r²SCAN+rVV10 run on polar orthorhombic (Pca21) ZrO2 with Ni on 6.25% of the cation sites and compensating vacancies on 3.12% of the O sites, stress-free, one quasi-random Zr30Ni2O62 cell (remark: not checked against measurements) finished: mean electronic dielectric constant = 5.00
r2SCAN run on vacancy-compensated Dy-doped Pca2₁ Hf0.5Zr0.5O2, Dy on 6.25% of cation sites and vacancies on 1.56% of O sites, fully relaxed, single Hf15Zr15Dy2O63 SQS (remark: not checked against measurements) finished: mean electronic dielectric constant = 4.81
HSE06 run on La,Gd-codoped m-HfO2 (P21/c), 3.12% La and 3.12% Gd per cation site, compensating V_O on 1.56% of O sites, fully relaxed, single Hf30LaGdO63 SQS (remark: not checked against measurements) finished: mean electronic dielectric constant = 4.23
r2SCAN run on tetragonal Hf0.5Zr0.5O2:Ge (P42/nmc, Ge at 6.25% of cations), coherent with the (111) plane of the polar phase at -1% biaxial strain, in its own most stable orientation, one SQS supercell (Hf15Zr15Ge2O64) (remark: not checked against measurements; the tetragonal cell is distorted, and is tetragonal only on average) finished: mean electronic dielectric constant = 4.79
r2SCAN run on monoclinic (P21/c) ZrO2 with Gd on 12.5% of the cation sites, Ti on 6.25% of the cation sites and compensating vacancies on 3.12% of the O sites, stress-free, one quasi-random Zr26Gd4Ti2O62 cell (remark: not checked against measurements) finished: mean electronic dielectric constant = 4.78
r²SCAN+rVV10 run on tetragonal (P42/nmc) ZrO2 with Ga on 6.25% of the cation sites and F on 3.12% of the anion sites, stress-free, one quasi-random Zr30Ga2O62F2 cell (remark: not checked against measurements) finished: mean electronic dielectric constant = 4.95
r²SCAN+rVV10 run on Y,Sc-codoped m-HfO2 (P21/c), 3.12% Y and 3.12% Sc per cation site, compensating V_O on 1.56% of O sites, fully relaxed, single Hf30YScO63 SQS (remark: not checked against measurements) finished: mean electronic dielectric constant = 4.53
HSE06 run on monoclinic (P21/c) Hf0.5Zr0.5O2 with Zn on 6.25% of the cation sites and compensating vacancies on 3.12% of the O sites, stress-free, one quasi-random Hf15Zr15Zn2O62 cell (remark: not checked against measurements) finished: mean electronic dielectric constant = 4.30
PBEsol run on vacancy-compensated Ca-doped Pca2₁ ZrO2, Ca on 3.12% of cation sites and vacancies on 1.56% of O sites, fully relaxed, single Zr31CaO63 SQS (remark: not checked against measurements) finished: mean electronic dielectric constant = 5.44
r2SCAN run on tetragonal P42/nmc phase of ZrO2 with Ga (6.25% of cation sites) and Sc (6.25% of cation sites), charge-balanced by vacancies on 3.12% of the O sublattice, fully relaxed, single Zr28Ga2Sc2O62 SQS (remark: not checked against measurements) finished: mean electronic dielectric constant = 4.98
PBEsol run on vacancy-compensated Bi-doped Pca2₁ ZrO2, Bi on 18.8% of cation sites and vacancies on 4.69% of O sites, fully relaxed, single Zr26Bi6O61 SQS (remark: not checked against measurements; a more distorted form of the stress-free polar phase is lower) finished: mean electronic dielectric constant = 5.80
LDA run on tetragonal ZrO2:Ce (P42/nmc, Ce at 25% of cations), fully relaxed, single Zr24Ce8O64 SQS (remark: not checked against measurements) finished: mean electronic dielectric constant = 6.21